NbPtAl2 (space group P4/mmm), -0.75% uniaxial strain along [001]; HISS (remark: without LO-TO splitting); highest Γ-point phonon frequency 352 cm⁻¹